First-principles data

PET-OMAD-S (machine-learned potential) run on CuAu-ordered GaAlAs2 (P-4m2) finished: Debye temperature (elastic) = 333.7 K
HSEsol run on cubic selenium (Se) (Pm-3m), input structure in space group R-3m finished: calculated Eg = 0.00 eV [observed: Se (hexagonal, P3121): band gap = 1.74 eV (300 K, direct)]